DFT results

Compound  Space group  Functional  Remark  Result
Ba3TiSn2O9  P-3m1  AM05  doubtful  directionally averaged hole effective mass (harmonic mean) 1.062 m₀
CsLaTe2  R3m  PBEsol+D3(BJ)  -  directionally averaged hole effective mass (harmonic mean) 0.573 m₀
Al1 Bi1 Li1 O6 Sc1  R3, #146  r2SCAN+D3(BJ)  -  directionally averaged hole effective mass (harmonic mean) 3.463 m₀; max. Γ phonon freq. (computed cell) 693.1 cm⁻¹; energy relative to the composition-weighted average of LiSc2BiO6 and LiAl2BiO6 in their R3 forms 21.87 meV atom⁻¹
B1 Ba1 Br1 O3 Pb1  P3, #143  optB88-vdW  -  directionally averaged hole effective mass (harmonic mean) 2.202 m₀; max. Γ phonon freq. (computed cell) 1193 cm⁻¹
Na2InNbO4  I-42m  DFT-PBEsol  -  directionally averaged hole effective mass (harmonic mean) 1.772 m₀
AsSeI  P3m1  PBEsol+D3+SOC  -  directionally averaged hole effective mass (harmonic mean) 0.645 m₀
Al2 In1 N1 P2  I-4m2, #119  DFT-PBEsol  -  directionally averaged hole effective mass (harmonic mean) 0.180 m₀; G_VRH 44.02 GPa; Hill-averaged Young's modulus 114.8 GPa; elastic stiffness constant C11 176.8 GPa; elastic stiffness constant C12 69.16 GPa
BeCd2Zn3Te6  P3m1  mTASK  -  directionally averaged hole effective mass (harmonic mean) 0.387 m₀
Cu2 Ga2 S3 Te1  C2, #5  DFT-PBEsol  -  directionally averaged hole effective mass (harmonic mean) 0.251 m₀; G_VRH 33.95 GPa; Hill-averaged Young's modulus 88.84 GPa; max. Γ phonon freq. (computed cell) 333.2 cm⁻¹; energy relative to the composition-weighted average of CuGaS2 and CuGaTe2 in their I-42d forms 36.82 meV atom⁻¹; Voigt-Reuss-Hill Poisson ratio ν_VRH 0.308
Mg2Zn3Se5  I-4m2  DFT-PBEsol  -  directionally averaged hole effective mass (harmonic mean) 0.325 m₀; G_VRH 21.37 GPa; Hill-averaged Young's modulus 57.01 GPa; elastic stiffness constant C11 93.94 GPa; elastic stiffness constant C12 28.71 GPa
AlPS2Se2  P1  DFT (LDA)  doubtful  directionally averaged hole effective mass (harmonic mean) 0.745 m₀
Ca2 Cl3 I3 In2  Cm, #8  vdW-DF-cx  doubtful  directionally averaged hole effective mass (harmonic mean) 0.992 m₀
Al3 Ga2 In2 Sb7  R3m, #160  DFT-r2SCAN  doubtful: the gap is so narrow that the bands may be inverted  directionally averaged hole effective mass (harmonic mean) 0.089 m₀
Bi1 K1 Li1 Rb1  P2_1/m, #11  DFT-PBEsol  doubtful  directionally averaged hole effective mass (harmonic mean) 2.479 m₀
H2 Sr2 Te1  I4/mmm, #139  DFT-PBEsol  -  directionally averaged hole effective mass (harmonic mean) 0.593 m₀; G_VRH 24.01 GPa; Hill-averaged Young's modulus 59.87 GPa; elastic stiffness constant C11 92.81 GPa; elastic stiffness constant C12 14.61 GPa
Ge1 Pb3 Sn2 Te6  P1, #1  DFT-PBEsol  doubtful  directionally averaged hole effective mass (harmonic mean) 0.087 m₀
Au2 Ga1 In1 Te4  P1, #1  r2SCAN+D3(BJ)  doubtful  directionally averaged hole effective mass (harmonic mean) 0.692 m₀
Au1 I2 Li4 N1  Immm, #71  DFT-PBEsol  doubtful  directionally averaged hole effective mass (harmonic mean) 0.705 m₀
Cd3 Mg1 S1 Te3  P3m1, #156  DFT-PBEsol  -  directionally averaged hole effective mass (harmonic mean) 0.229 m₀; G_VRH 13.89 GPa; Hill-averaged Young's modulus 37.57 GPa; elastic stiffness constant C11 62.38 GPa; elastic stiffness constant C12 34.84 GPa
Li2BeSiSe4  I-4  TM  -  directionally averaged hole effective mass (harmonic mean) 0.485 m₀
Cs1 H1 Rb2 Te1  P4/mmm, #123  mTASK  -  directionally averaged hole effective mass (harmonic mean) 1.099 m₀
Br1 Cl1 Lu1 Sc1 Se2  Pmm2, #25  DFT (LDA)  doubtful  directionally averaged hole effective mass (harmonic mean) 0.513 m₀
CsClI6  R-3m  DFT-r2SCAN  -  directionally averaged hole effective mass (harmonic mean) 1.632 m₀; G_VRH 3.20 GPa; Hill-averaged Young's modulus 8.53 GPa; Voigt-Reuss-Hill Poisson ratio ν_VRH 0.334; polycrystalline longitudinal sound velocity 1.785 km s⁻¹
Ag1 Cs1 Te1  P-6m2, #187  DFT-PBEsol  -  directionally averaged hole effective mass (harmonic mean) 0.234 m₀; G_VRH 14.76 GPa; Hill-averaged Young's modulus 37.45 GPa; elastic stiffness constant C11 65.36 GPa; elastic stiffness constant C12 30.74 GPa
Br6 Ge1 In1 Rb1  P312, #149  DFT-PBEsol  doubtful  directionally averaged hole effective mass (harmonic mean) 6.273 m₀
Br1 Cl3 Cs2 I2 Pb2  Amm2, #38  BEEF-vdW  -  directionally averaged hole effective mass (harmonic mean) 0.287 m₀
Ga2 Mg1 S3 Te1  P1, #1  PBEsol+D3(BJ)  doubtful  directionally averaged hole effective mass (harmonic mean) 0.515 m₀
Ag1 In1 Se3 Zn1  Cm, #8  DFT-r2SCAN  doubtful  directionally averaged hole effective mass (harmonic mean) 0.836 m₀
Fe1 Lu1 O6 Sr2  Fm-3m, #225  DFT-r2SCAN  not the ground state; doubtful  directionally averaged hole effective mass (harmonic mean) 1.619 m₀
Ba1 Ca3 Te4  Cmmm, #65  r2SCAN+rVV10  -  directionally averaged hole effective mass (harmonic mean) 0.360 m₀
Al2SeS  P2/m  DFT-r2SCAN  -  directionally averaged hole effective mass (harmonic mean) 1.026 m₀
Cd1 O3 Sr2  I4/mmm, #139  DFT-r2SCAN  doubtful  directionally averaged hole effective mass (harmonic mean) 1.346 m₀